DFT results

| compound | system | theory | result |
|---|---|---|---|
| intermediate in the aqueous cleavage of the Zn-O bond of Zn(OH)(H2O)2-OIn(OH)2(H2O) (a cluster model of an oxide of In, Ga, Zn or Sn, such as IGZO or ITO) by F⁻ | 3 further explicit waters, etchant at 1 mol/L, a path on which the metal first binds the new group; at this point: with the bond whole and a new group other than water on the metal | ωB97M-V/SMD//B3LYP-D4 | Wiberg bond index of the Zn–O bond to the leaving group 0.14; central Zn atomic charge (IAO) 1.57 e; partial charge on the leaving oxygen from intrinsic atomic orbital analysis -1.04 e; Zn-F Wiberg bond order (new bond) 0.17 |
| the intermediate in the aqueous cleavage of the Zn-O bond of Zn(OH)(H2O)2-OZn(OH)(H2O)2 (a cluster model of an oxide of In, Ga, Zn or Sn, such as IGZO or ITO) by NH3 | 3 further explicit waters, etchant at 1 mol/L, a path on which the metal first binds the new group; at this point: with the bond whole and a new group other than water on the metal | ωB97M-V/SMD//B3LYP-D4 | Wiberg bond index of the Zn–O bond to the leaving group 0.15; central Zn atomic charge (IAO) 1.53 e; partial charge on the leaving oxygen from intrinsic atomic orbital analysis -1.18 e; Zn-N Wiberg bond order (new bond) 0.19 |
| second transition state in the aqueous cleavage of the Zn-O bond of Zn(OH)(H2O)2-OSn(OH)3 (a cluster model of an oxide of In, Ga, Zn or Sn, such as IGZO or ITO) by HF2⁻ | 3 further explicit waters, etchant at 1 mol/L, a path on which the metal first binds the new group; at this point: Zn-F forms | ωB97M-V/SMD//B3LYP-D4 | Wiberg bond index of the Zn–O bond to the leaving group 0.17; central Zn atomic charge (IAO) 1.58 e; partial charge on the leaving oxygen from intrinsic atomic orbital analysis -0.99 e; bond order (Wiberg) of the nascent Zn–F bond 0.04 |
| the intermediate in the aqueous cleavage of the Zn-O bond of Zn(OH)(H2O)2-OGa(OH)2(H2O) (a cluster model of an oxide of In, Ga, Zn or Sn, such as IGZO or ITO) by F⁻ | 3 further explicit waters, etchant at 1 mol/L, a path on which the metal first binds the new group; at this point: with the bond whole and a new group other than water on the metal | ωB97M-V/SMD//B3LYP-D4 | Wiberg bond index of the Zn–O bond to the leaving group 0.13; central Zn atomic charge (IAO) 1.57 e; partial charge on the leaving oxygen from intrinsic atomic orbital analysis -0.96 e; Zn-F Wiberg bond order (new bond) 0.17 |
| second transition state in the aqueous cleavage of the Zn-O bond of Zn(OH)(H2O)2-OGa(OH)2(H2O) (a cluster model of an oxide of In, Ga, Zn or Sn, such as IGZO or ITO) by oxalic acid | 3 further explicit waters, etchant at 1 mol/L, a path on which the metal first binds the new group; at this point: Zn-O forms | ωB97M-V/SMD//B3LYP-D4 | Wiberg bond index of the Zn–O bond to the leaving group 0.15; central Zn atomic charge (IAO) 1.57 e; partial charge on the leaving oxygen from intrinsic atomic orbital analysis -0.95 e |
| the intermediate in the aqueous cleavage of the Zn-O bond of Zn(OH)(H2O)2-OZn(OH)(H2O)2 (a cluster model of an oxide of In, Ga, Zn or Sn, such as IGZO or ITO) by acetic acid | 3 further explicit waters, etchant at 1 mol/L, a path on which the metal first binds the new group; at this point: with the bond whole and a new group other than water on the metal | ωB97M-V/SMD//B3LYP-D4 | Wiberg bond index of the Zn–O bond to the leaving group 0.19; central Zn atomic charge (IAO) 1.55 e; partial charge on the leaving oxygen from intrinsic atomic orbital analysis -1.19 e |
| first transition state in the aqueous cleavage of the Zn-O bond of Zn(OH)(H2O)2-OZn(OH)(H2O)2 (a cluster model of an oxide of In, Ga, Zn or Sn, such as IGZO or ITO) by H2SO4 | 3 further explicit waters, etchant at 1 mol/L, its parts already together, a path on which the metal first binds the new group; at this point: Zn-O forms | ωB97M-V/SMD//B3LYP-D4 | Wiberg bond index of the Zn–O bond to the leaving group 0.21; central Zn atomic charge (IAO) 1.56 e; partial charge on the leaving oxygen from intrinsic atomic orbital analysis -1.18 e |
| first transition state in the aqueous cleavage of the Zn-O bond of Zn(OH)(H2O)2-OGa(OH)2(H2O) (a cluster model of an oxide of In, Ga, Zn or Sn, such as IGZO or ITO) by oxalic acid | 3 further explicit waters, etchant at 1 mol/L, a path on which the metal first binds the new group; at this point: Zn-O forms | ωB97M-V/SMD//B3LYP-D4 | Wiberg bond index of the Zn–O bond to the leaving group 0.14; central Zn atomic charge (IAO) 1.57 e; partial charge on the leaving oxygen from intrinsic atomic orbital analysis -0.94 e |
| the second transition state in the aqueous cleavage of the Zn-O bond of Zn(OH)(H2O)2-OZn(OH)(H2O)2 (a cluster model of an oxide of In, Ga, Zn or Sn, such as IGZO or ITO) by HF | 3 further explicit waters, etchant at 1 mol/L, a path on which the metal first binds the new group; at this point: Zn-O breaks | ωB97M-V/SMD//B3LYP-D4 | Wiberg bond index of the Zn–O bond to the leaving group 0.05; central Zn atomic charge (IAO) 1.57 e; partial charge on the leaving oxygen from intrinsic atomic orbital analysis -1.05 e |
| first transition state in the aqueous cleavage of the Zn-O bond of Zn(OH)(H2O)2-OIn(OH)2(H2O) (a cluster model of an oxide of In, Ga, Zn or Sn, such as IGZO or ITO) by HF with H3O⁺ | 3 further explicit waters, etchant at 1 mol/L, its parts already together, a path on which the metal first binds the new group; at this point: Zn-F forms | ωB97M-V/SMD//B3LYP-D4 | Wiberg bond index of the Zn–O bond to the leaving group 0.18; central Zn atomic charge (IAO) 1.58 e; partial charge on the leaving oxygen from intrinsic atomic orbital analysis -1.01 e; bond order (Wiberg) of the nascent Zn–F bond 0.03 |
| transition state in the aqueous cleavage of the Zn-O bond of Zn(OH)(H2O)2-OZn(OH)(H2O)2 (a cluster model of an oxide of In, Ga, Zn or Sn, such as IGZO or ITO) by water | 3 further explicit waters, in pure water, hydrolysis; at this point: Zn-O breaks | ωB97M-V/SMD//B3LYP-D4 | Wiberg bond index of the Zn–O bond to the leaving group 0.04; central Zn atomic charge (IAO) 1.54 e; partial charge on the leaving oxygen from intrinsic atomic orbital analysis -1.07 e |
| first intermediate in the aqueous cleavage of the Zn-O bond of Zn(OH)(H2O)2-OIn(OH)2(H2O) (a cluster model of an oxide of In, Ga, Zn or Sn, such as IGZO or ITO) by HF2⁻ | 3 further explicit waters, etchant at 1 mol/L, a path on which the metal first binds the new group; at this point: with the bond whole and a new group other than water on the metal | ωB97M-V/SMD//B3LYP-D4 | Wiberg bond index of the Zn–O bond to the leaving group 0.15; central Zn atomic charge (IAO) 1.57 e; partial charge on the leaving oxygen from intrinsic atomic orbital analysis -1.04 e; Zn-F Wiberg bond order (new bond) 0.18 |